Calculated properties

Fe5SiO8 (R3m) by r2SCAN+U -> site magnetic moment (max.) 3.87 μB, saturation magnetization 0.96 T, energy of the lowest non-ferromagnetic order relative to the ferromagnetic state -129 meV per magnetic atom
Mg1 O6 P2 (I-42m) by r2SCAN meta-GGA -> magnetic moment per atom 0.0 Bohr magnetons per atom
Nb1 O6 Re1 (P4mm) by r2SCAN+rVV10 -> magnetic moment per atom 0.0 Bohr magnetons per atom
CoO2 (I4/m) by r2SCAN+rVV10 -> crystal density 4.91 g/cm3, E<sub>coh</sub> 4.69 eV/atom